First-principles data

At the DFT (PBEsol) level, PbGe4 (space group R3m) shows an elastic constant C33 of 102.9 GPa, an elastic constant C44 of 26.40 GPa, an isotropic Poisson ratio (VRH) of 0.273, a polycrystalline P-wave velocity of 3.821 km s⁻¹, an isotropic aggregate VS of 2.137 km s⁻¹ and a ΘD (elastic) of 238.3 K.

At the MN12-SX level, Ba3P2O8 (space group R-3m) shows a computed Eg^dir of 7.107 eV.

According to PET-OMat-S+D3(BJ) (machine-learned potential), GaBAsSb (space group I2_12_12_1) has an isotropic aggregate VS of 2.985 km s⁻¹ and a ΘD (elastic) of 361.9 K.

According to hybrid DFT (HSE06), Zr2Hf2O (space group P-3m1) has a lowest zone-centre optic mode frequency (negative when imaginary) of 67.37 1/cm.

According to DFT (r2SCAN), Sn2InPtBa (space group Imm2) (biaxial ε∥ = -0.8%, (001) plane) has a lowest zone-centre optic mode frequency (negative when imaginary) of 49.98 1/cm.

According to r2SCAN+SOC, ScSrBa2 (space group P4mm) has a computed band gap Eg of 0.00 eV.

At the PET-MAD-S 1.6 (machine-learned potential) level, Pb2SrSiCl2 (space group C2/m) (remark: doubtful: the cell and its end members may not have kept one structure) shows a ΔH_mix relative to Sr3SiCl2 (Immm) and Pb3SiCl2 (Immm) of -180.4 meV/atom.

According to rev-vdW-DF2, Al4Si4AsP3 (space group Cm) has an orientationally averaged effective hole mass (harmonic average) of 0.281 m0.